First-principles data

compound  case  theory  remark  result
amorphous In-Ga oxide (In:Ga = 1:1)  In atom (bonded to 5 O; 3.39 Å from the defect) at an O vacancy holding one H (charge +1; as H on metal; the missing O was bonded to 2 In and 2 Ga; nearest metals Ga at 1.6 Å, In at 2.2 Å, In at 2.3 Å, Ga at 2.6 Å and Ga at 3.6 Å)  LAK on r2SCAN geometries  such values missed their lab check, which had only other elements; a learned potential made the glass  C_Q(¹¹⁵In) 345 MHz
indium gallium oxide (amorphous, 2 In per 1 Ga)  In atom (bonded to 6 O at 2.12 to 2.36 Å) (the lower in coupling of 2 such), quenched, defect-free, sample ID 3  HSE06 on r2SCAN geometries  such values missed their lab check, which had only other elements; a learned potential made the glass; the sign means little, as η is near 1  C_Q(¹¹⁵In) -189 MHz
indium zinc oxide (amorphous, 5 In per 1 Zn)  In atom (bonded to 6 O; 3.84 Å from the defect) at interstitial H (charge -1; as H on metal; nearest metals Zn at 1.7 Å, In at 2.2 Å, In at 2.4 Å, Zn at 3.1 Å and In at 3.1 Å)  r2SCAN meta-GGA  such values missed their lab check, which had only other elements; a learned potential made the glass; usually not the lowest form at this charge; includes a lasting rearrangement of the glass  C_Q(¹¹⁵In) -277 MHz; quadrupole asymmetry parameter η 0.48
non-crystalline In–Ga–Zn oxide with [In]:[Ga]:[Zn] = 3:1:1  In atom (bonded to 5 O; 2.70 Å from the defect) at interstitial H (charge +1; as a hydroxyl; nearest metals In at 2.6 Å, Ga at 2.7 Å, In at 2.7 Å, In at 2.8 Å and In at 2.8 Å)  HSE06 on r2SCAN geometries  such values missed their lab check, which had only other elements; a learned potential made the glass  C_Q(¹¹⁵In) 216 MHz
amorphous In2O3  In atom (bonded to 6 O; 3.59 Å from the defect) at an O vacancy holding one H (charge -1; as H on metal; the missing O was bonded to 4 In; nearest metals In at 1.9 Å, In at 2.2 Å, In at 2.4 Å, In at 2.4 Å and In at 3.4 Å)  r2SCAN meta-GGA  such values missed their lab check, which had only other elements; a learned potential made the glass; it may ionize in a larger cell; metals trap two of the electrons, and in HSE06 such forms are almost never as stable as charge +1; includes a lasting rearrangement of the glass  C_Q(¹¹⁵In) 115 MHz; quadrupole asymmetry parameter η 0.88
indium gallium oxide (amorphous, 3 In per 1 Ga)  In atom (bonded to 5 O; 3.47 Å from the defect) at an O vacancy (charge +2; the missing O was bonded to 4 In; nearest metals In at 2.5 Å, In at 2.6 Å, In at 2.7 Å, In at 2.8 Å and Ga at 2.9 Å)  HSE06 on r2SCAN geometries  such values missed their lab check, which had only other elements; a learned potential made the glass  C_Q(¹¹⁵In) -152 MHz
indium zinc oxide (amorphous, 1 In per 3 Zn)  In atom (bonded to 6 O; 3.99 Å from the defect) at an O vacancy holding one H (charge -1; as H on metal; the missing O was bonded to 3 In and 1 Zn; nearest metals In at 1.6 Å, In at 2.0 Å, Zn at 2.3 Å, In at 2.7 Å and In at 3.6 Å)  HSE06 on r2SCAN geometries  such values missed their lab check, which had only other elements; a learned potential made the glass; it may ionize in a larger cell; metals trap two of the electrons, and in HSE06 such forms are almost never as stable as charge +1  C_Q(¹¹⁵In) -206 MHz
amorphous In-Ga-Zn oxide (In:Ga:Zn = 2:1:3)  In atom (bonded to 5 O at 2.08 to 2.42 Å), defect-free, quenched sample 4  HSE06 on r2SCAN geometries  such values missed their lab check, which had only other elements; a learned potential made the glass  C_Q(¹¹⁵In) 279 MHz
indium zinc oxide (amorphous, 2 In per 1 Zn)  In atom (bonded to 5 O and 1 H; to 6 O without the defect; 2.40 Å from the defect) at an O vacancy holding two H (charge 0; as two H on metals; the missing O was bonded to 4 In; nearest metals In at 1.7 Å, In at 2.4 Å, In at 2.4 Å, In at 2.8 Å and Zn at 3.7 Å)  HSE06 on r2SCAN geometries  such values missed their lab check, which had only other elements; a learned potential made the glass; includes a lasting rearrangement of the glass  C_Q(¹¹⁵In) -92 MHz
non-crystalline In–Ga–Zn oxide with [In]:[Ga]:[Zn] = 3:2:1  In atom (bonded to 5 O; 2.98 Å from the defect) at interstitial H (charge -1; as H on metal; nearest metals In at 1.8 Å, Ga at 2.5 Å, Zn at 2.7 Å, In at 3.0 Å and Ga at 3.1 Å)  LAK on r2SCAN geometries  such values missed their lab check, which had only other elements; a learned potential made the glass; usually not the lowest form at this charge  C_Q(¹¹⁵In) 123 MHz
non-crystalline In–Ga–Zn oxide with [In]:[Ga]:[Zn] = 2:3:1  In atom (bonded to 5 O and 1 H; to 7 O without the defect; 2.06 Å from the defect) at an O vacancy with one H 2.9 Å away (charge -1; as H on metal; the missing O was bonded to 2 In and 2 Ga; the metals nearest to the vacant site are Zn at 0.9 Å, In at 2.2 Å, In at 2.4 Å, Ga at 2.6 Å and Zn at 3.4 Å)  HSE06 on r2SCAN geometries  such values missed their lab check, which had only other elements; a learned potential made the glass; metals trap two of the electrons, and in HSE06 such forms are almost never as stable as charge +1  C_Q(¹¹⁵In) 154 MHz
amorphous In-Ga oxide (In:Ga = 1:2)  In atom (bonded to 6 O at 2.09 to 2.30 Å), defect-free, quenched sample 6  HSE06 on r2SCAN geometries  such values missed their lab check, which had only other elements; a learned potential made the glass  C_Q(¹¹⁵In) 112 MHz
amorphous In-Ga-Zn oxide (In:Ga:Zn = 10:1:1)  In atom (bonded to 5 O; 3.12 Å from the defect) at interstitial H (charge -1; as H on metal; nearest metals Ga at 1.6 Å, In at 2.9 Å, In at 3.1 Å, Zn at 3.2 Å and In at 3.3 Å)  LAK on r2SCAN geometries  such values missed their lab check, which had only other elements; a learned potential made the glass; the structure isn't a minimum in HSE06; usually not the lowest form at this charge; the sign means little, as η is near 1  C_Q(¹¹⁵In) -83 MHz
non-crystalline In–Ga–Zn oxide with [In]:[Ga]:[Zn] = 2:1:2  In atom (neighbours O at 2.04, 2.15, 2.30, 2.34 and 2.39 Å; H at 1.85 Å; nearest metal Zn at 3.03 Å; 1.85 Å from the defect) at an O vacancy holding two H (charge 0; as two H on metals; the missing O was bonded to 2 In and 1 Zn; nearest metals Zn at 2.0 Å, In at 2.1 Å, Zn at 2.9 Å, In at 3.1 Å and Zn at 3.4 Å)  r2SCAN meta-GGA  such values missed their lab check, which had only other elements; a learned potential made the glass; includes a lasting rearrangement of the glass  C_Q(¹¹⁵In) -386 MHz; quadrupole asymmetry parameter η 0.45
non-crystalline In–Ga–Zn oxide with [In]:[Ga]:[Zn] = 4:1:1  In atom (bonded to 4 O; 2.56 Å from the defect) at interstitial H (charge +1; as a hydroxyl; nearest metals Zn at 2.4 Å, Ga at 2.5 Å, In at 2.6 Å, In at 2.8 Å and In at 2.9 Å)  HSE06 on r2SCAN geometries  such values missed their lab check, which had only other elements; a learned potential made the glass  C_Q(¹¹⁵In) -284 MHz
amorphous In-Ga-Zn oxide (In:Ga:Zn = 1:3:6)  In atom (bonded to 5 O; 3.42 Å from the defect) at interstitial H (charge -1; as H on metal; nearest metals Zn at 1.7 Å, Zn at 1.7 Å, Zn at 3.1 Å, Zn at 3.1 Å and Zn at 3.3 Å)  LAK on r2SCAN geometries  such values missed their lab check, which had only other elements; a learned potential made the glass; usually not the lowest form at this charge; the sign means little, as η is near 1  C_Q(¹¹⁵In) -180 MHz